{"formula": "Bi2Cu2O2SSe", "sg": "P4mm, no. 99", "case": "+1.2% [001] uniaxial strain", "xc": "HSE06+D3(BJ)", "cell volume per atom [Å^3/atom]": 15.9}
{"formula": "ZnCdMgSe3", "sg": "R3m, no. 160", "xc": "HSEsol", "me* [m₀]": 0.15}